With DFT (r2SCAN), we obtain for an O atom (bonded to 3 In and 1 Ga; 2.67 Å from the defect) at an O vacancy holding one H (charge +1; as H on metal; the missing O was bonded to 3 In and 1 Ga; nearest metals In at 2.1 Å, In at 2.1 Å, Ga at 2.4 Å, In at 2.6 Å and In at 3.6 Å) in amorphous indium-gallium oxide (3:1 In:Ga) (remark: not checked against measurements; a learned potential made the glass; without the cell's charged background, about 0.2 eV higher per unit of positive charge; with the core hole its sign may differ) an O 1s BE shift (initial state only) vs. mean O BE of the defect-free film of 0.21 eV and an O 1s binding energy shift in the initial-state approximation, relative to the same atom without the defect of 0.13 eV.
With DFT (r2SCAN), we obtain for an O atom (bonded to 3 In and 1 Zn; 2.80 Å from the defect) at an O vacancy with one H 2.6 Å away (charge -1; as H on metal; the missing O was bonded to 3 In; the metals nearest to the vacant site are In at 1.7 Å, In at 1.8 Å, In at 2.3 Å, In at 3.1 Å and Ga at 3.4 Å) in non-crystalline In–Ga–Zn oxide with [In]:[Ga]:[Zn] = 2:1:1 (remark: not checked against measurements; a learned potential made the glass; it may ionize in a larger cell; metals trap two of the electrons, and in HSE06 such forms are almost never as stable as charge +1; without the cell's charged background, about 0.2 eV higher per unit of positive charge; with the core hole its sign may differ) an O 1s BE shift (initial state only) vs. mean O BE of the defect-free film of -0.62 eV and an O 1s binding energy shift in the initial-state approximation, relative to the same atom without the defect of -0.45 eV.